Computed values

When IrCo3Si4 [R3, rhombohedral] is calculated with GFN1-xTB (tight binding), the bulk modulus is 172 GPa. When Sn3As2 [Pn-3m] (on the lattice of Zn3As2) is calculated with HSE03, the computed bandgap energy is 0.00 eV. We ran mBJ on K2MgPbO4 [F-43m] (remark: doubtful) and found that its hole effective mass mh* harmonically averaged over directions is 7.779 m₀. We ran LDA on a free-standing 2D crystal of TiBr3 (strained +0.75% along both in-plane axes) and found that its electron work function is 5.01 eV.